First-principles data

When a neutral Te vacancy (3-fold site) in Sc2Te3 [R-3m] (35-atom cell, Te-rich) is calculated with MACE-MPA-0+D3(BJ) (machine-learned potential), the energy of formation is 2.60 eV. When the trigonal ordered AlAs0.5P0.5(11-20) surface [P3m1] (film thickness 9.9 Å) is calculated with PBE, the surface energy γ is 0.70 J m⁻². When GeSb2Se4 [R3m] is calculated with r2SCAN+rVV10, the mean atomic volume is 26.0 Å3/atom. We ran PBE+D3(BJ) on a nanosheet of trigonal HfSn3Se8 [P-3m1] (1 ML) and found that its average distance from each atom to its closest neighbor is 2.703 Å, its geometric thickness (center to center of the outermost atoms) is 3.216 Å and its unit-cell parameter a is 7.609 Å. When a neutral W vacancy defect in orthorhombic WTi3Si4 [Pmm2] (simulation box of 32 atoms) is calculated with PBE, the average outward displacement of the defect's nearest neighbors is -0.061 Å and the maximum displacement of a host atom from its unrelaxed position is 0.173 Å. We ran SevenNet-l3i5 (machine-learned potential) on the cubic zirconium(III) nitride(001) surface (film thickness 11.5 Å) and found that its surface energy γ is 1.29 J m⁻². When the (11-20) surface of MgScGaO4 [R3m] (6.6 Å film) is calculated with MACE-MPA-0 (machine-learned potential), the surface energy γ is 1.07 J m⁻². When FeSi-type ruthenium monosilicide is calculated with PBE, the formation energy is -0.63 eV atom⁻¹. In the lab, RuSi (phase not stated) shows a formation enthalpy of -67 kJ/mol (298 K). We ran PBE on a neutral Al vacancy (next to 6 Al, 2 Cu, 2 Mo and 2 W) in WMoCuAl5 [P4/mmm] (32-atom cell) and found that its average outward displacement of the defect's nearest neighbors is -0.061 Å and its maximum displacement of a host atom from its unrelaxed position is 0.167 Å. We ran vdW-DF-C09 on a neutral Sb-on-Ge antisite defect in rhombohedral GeBiSbS4 [R3m] (28-atom host supercell, chemical potentials taken from the elemental phases) (remark: doubtful: it includes the strain energy of another functional's geometry) and found that its energy of formation is 0.29 eV. When hexagonal LiYGa4 [P-6m2] is calculated with AM05, the near-Fermi-level density of states (DOS, window half-width ≈ 0.4 eV) is 0.127 states/eV per atom. We ran PBE on the (110) surface of rock-salt CrN [Fm-3m] (7.2 Å film) (remark: not the ground state; doubtful) and found that its net magnetization is 0.34 μ_B/atom. When a (10-10) slab of PdTe2 (palladium ditelluride) (around 11 Å in thickness) is calculated with r2SCAN (remark: doubtful), the near-Fermi-level density of states (DOS, window half-width ≈ 0.2 eV) is 0.267 states/eV per atom. We ran PBEsol on the (0001) surface of Li3Ag [P63/mmc] (11.6 Å film) and found that its WF is 3.48 eV. When Zn2SeTe [P3m1] is calculated with AM05, the mean atomic volume is 26.1 Å3/atom. We ran PBE on a neutral Cr vacancy defect in Z-phase NbCrN (simulation box of 24 atoms) and found that its maximum displacement of a host atom from its unrelaxed position is 0.046 Å. We ran WC on α-cobalt metal and found that its near-Fermi-level density of states (DOS, window half-width ≈ 0.2 eV) is 0.893 states/eV per atom, its mean Fermi velocity ⟨vF⟩ is 3.358 10⁵ m/s, its electron spin polarization in an energy window around EF is -63.84 % and its largest on-site spin moment is 1.653 μ_B. When it is measured, the ordered moment is 1.72 μB (for Co, 0 K, neutron diffraction). When hexagonal HfZr2W3N6 [P-6] is calculated with PBE (remark: doubtful: it includes the strain energy of another functional's geometry), the mixing enthalpy with respect to P-6 HfWN2 and P-6 ZrWN2 is 11.85 meV atom⁻¹. When tetragonal ordered ZnS0.8Te0.2 [I-4m2] is calculated with PBE, the mean atomic volume is 21.8 Å3/atom. We ran PBEsol+U on the tetragonal ordered Hf0.5Ti0.5O2(110) surface [I41md] (film thickness 9.4 Å) (remark: doubtful: it includes the strain energy of another functional's geometry) and found that its surface energy γ is 1.08 J m⁻². When a nanosheet of rhombohedral ordered InSe0.5S0.5 [R3m] (1 ML) is calculated with HSE06@PBE, the computed direct band gap is 2.588 eV. We ran PBEsol on the trigonal Ga3P2As(11-20) surface [P3m1] (film thickness 5.8 Å) and found that its VBM depth below vacuum is 5.26 eV. We ran r2SCAN on the monoclinic Al4PAsSb2(010) surface [Cm] (film thickness 4.1 Å) and found that its VBM depth below vacuum is 5.74 eV. We ran vdW-DF-C09 on monoclinic Zr2HfTiGe4Si4 [C2] and found that its near-Fermi-level density of states (DOS, window half-width ≈ 0.4 eV) is 0.348 states/eV per atom.